ScAuIn (P-6m2) by PBEsol (remark: without LO-TO splitting) => top zone-centre optical mode 194 cm-1
Ba4MnO8Ta (Cmmm, #65) by B1WC => theoretical maximum bandgap in the neighbourhood of the Fermi energy 2.214 eV, theoretical highest occupied to lowest unoccupied eigenvalue gap 2.214 eV, maximum site-projected spin moment 3.722 μ_B
ordered In0.8Ga0.2Te0.8Se0.2 (Imm2, #44), (100) surface, 4.3 Å thick by HSE06 => electron work function 4.87 eV
L10 NiCu (P4/mmm), Ag substituting for Ni, 1 in 16 by r2SCAN => a-axis lattice constant 2.492 Å, lattice constant c 3.580 Å, ⟨d⟩ from the doped site to its 12 NNs 2.575 Å, ΔV/V (per-atom volumes) 2.015 %
Cu2GaAlS4 (Fmm2) by HSE06 (remark: doubtful: a label or description may not fit the structure that was computed) => a-axis lattice constant 7.430 Å, b-axis lattice constant 7.426 Å
ordered CdS0.5Te0.5 (Pmn21, #31), (100) surface, 10.9 Å thick by HSE06 => ionization potential (IP) 6.10 eV
Co2WSi3 (P-4m2), neutral W vacancy, 24-atom cell by r2SCAN => avg. 1NN radial relaxation around the defect (+ outward, − inward) 0.008 Å, maximum host-atom displacement 0.059 Å
Ag2Cu3F8 (C2/m, #12), (110) surface, 5.1 Å thick by HSE06 => theoretical bandgap energy 3.50 eV
CoMoTiV (P4mm, #99), (110) surface, 10.6 Å thick by LDA (remark: doubtful: it includes the strain energy of another functional's geometry) => surface energy σ 2.69 J/m2
InGa2Sb3 (Cmc21), (110) surface, 4.3 Å film by vdW-DF-cx => conduction band minimum below the vacuum level 3.55 eV
Ti4V9 (R-3m, #166), neutral vanadium vacancy (Vac_V) (14-fold site), supercell of 52 atoms by GAM => density of states within about 0.4 eV of the Fermi energy 1.553 states/eV per atom
Au5AgGa (P4/mmm) by PBEsol => density of states within about 0.4 eV of the Fermi energy 0.305 states/eV per atom
CuNbPt (P-6m2, #187), neutral platinum vacancy (VPt), supercell of 36 atoms by PBEsol => density of states within about 0.4 eV of the Fermi energy 0.547 states/eV per atom
F2O2Rb (C2/m, #12), (100) surface, 10.0 Å thick by LDA => electron work function 6.12 eV
AsKSe2 (Cc, #9), iodine substituting for selenium (ISe) (site 2 of 4), 1-in-16 replacement by mBEEF (remark: doubtful: it includes the strain energy of another functional's geometry) => energy of substitution 0.72 eV
HfPt2Cu (I4/mmm) by PBEsol => elastic tensor component C13 180.6 GPa, elastic tensor component C33 331.3 GPa, elastic tensor component C44 105.3 GPa, Poisson's ratio (Hill) 0.327, longitudinal sound velocity v_l (polycrystalline) 4.434 km/s, transverse acoustic velocity v_T in polycrystalline form 2.248 km/s
NaMoO3F (P21/m), (010) surface, 7.4 Å film by PBEsol => ionization potential (IP) 8.08 eV
InSbSnTe4 (R3m, #160) by rev-vdW-DF2 => a-axis lattice constant 4.361 Å, lattice constant c 40.57 Å, theoretical density 6.454 g cm⁻³, average nearest-neighbor distance 3.049 Å, average interlayer distance d 13.52 Å
Al12V (Im-3, #204), (001) surface, 7.5 Å thick by PET-OMat-S (machine-learned potential) => surface energy σ 1.14 J/m2
Sb3Sn (R-3m, #166), (10-11) surface, 12.3 Å thick by PBEsol (remark: doubtful) => density of states within about 0.2 eV of the Fermi energy 0.380 states/eV per atom
Pt2Al3 (P-3m1), Fe substituting for Al (6-fold site), 1 in 18 by PBEsol+DMFT => maximum long-time d-shell magnetic moment in the paramagnetic phase 3.120 μ_B, instantaneous d-shell moment (maximum over sites) 3.240 μ_B
HfZrSnSe6, sheet by r2SCAN => a-axis lattice constant 6.614 Å, thickness t measured between outermost atomic centres 3.132 Å
Br2CaH (P-1, #2), chlorine substituting for bromine (ClBr) (site 2 of 2), 1-in-16 replacement by HSE06 => a-axis lattice constant 4.275 Å, b-axis lattice constant 7.407 Å, ⟨d⟩ from the doped site to its 3 NNs 2.763 Å
AcLaTl2TeSe3 (Pm) by r2SCAN => transverse acoustic velocity v_T in polycrystalline form 1.629 km/s, elastic Debye temperature θ_D 165.0 K